DFT results

Calculations on triclinic Sr2AgCuF8 in P-1 with r2SCAN+U yield a local magnetic moment on Ag of 0.58 μ_B and a local magnetic moment on Cu of -0.79 μ_B.
Calculations on Ba2Cu3O4Br2 in I4/mmm with r2SCAN+U yield a local magnetic moment on O of 0.08 μ_B.
Calculations on tetragonal K4PdO4 in I4/m with r²SCAN yield a local magnetic moment on Pd of 0.66 μ_B and a local magnetic moment on O of 0.28 μ_B.
With r2SCAN+U, we obtain for orthorhombic NiInO3 in Pnma a local magnetic moment on Ni of 1.16 μ_B.
Calculations on monoclinic Ba2CeNbO6 in C2/m with r2SCAN+U yield a local magnetic moment on Ce of 0.93 μ_B.
With r²SCAN, we obtain for tetragonal BaSrIn in I4mm a local magnetic moment on Ba of 0.06 μ_B, a local magnetic moment on Sr of 0.03 μ_B and a local magnetic moment on In of -0.04 μ_B.
With r²SCAN, we obtain for Y2Mn2Co15 in R-3m a local magnetic moment on Y of -0.25 μ_B and a local magnetic moment on Mn of 3.48 μ_B.
Calculations on tetragonal Rb3CrCl7 in P4/mbm with r2SCAN+U+rVV10 yield a local magnetic moment on Cr of 2.43 μ_B.